Computed values

hexagonal LaO₃H₃ by r2SCAN → m_h* (ab plane) 2.2 m0, m*_h,∥c 0.72 m0
Sn₃Rh₄MgSr₂ (P4̄m2) by r2SCAN → Drude plasma frequency 3.68 eV, v_F,rms 5.18 ×10⁵ m/s, λ × ρ_0 19.2 ×10⁻¹⁶ Ω m², lowest plasma frequency ω_p 3.39 eV, maximum Drude plasma frequency 3.82 eV, ρλ along the most favorable axis 17.4 ×10⁻¹⁶ Ω m²
SnCs₂Br₅F (I4mm) by r2SCAN+rVV10 → average volume per atom 34 Å³/atom
Sn₂Ga₃AuCa₃ (P6̄2m) by r2SCAN → nearest-neighbour Au–Ga distance 2.81 Å, nearest-neighbour Ga–Sn distance 2.89 Å, nearest-neighbour Ca–Au distance 2.99 Å
Rb2GaNpBr6 (P21/c) by r2SCAN+U → average volume per atom 38 Å³/atom
ordered YSe₀.₈S₀.₂ (I4/mmm) by r2SCAN → bare intraband plasma frequency ħω_p 5.11 eV, minimum Drude plasma frequency over polarization directions 3.39 eV, lowest plasmon frequency 2.79 eV, width of the transparent region above the plasmon frequency 0.00 eV, plasmonic quality factor −ε_1/ε_2 at 633 nm 1.8, solar energy absorption of an opaque layer 32 %
Mo2Mn4Al3C3 (C2/c) by r2SCAN → average volume per atom 12 Å³/atom
ZrTm₃Li₃S₈ (R3̄m) by r2SCAN → splitting of the top two valence bands 0.01 eV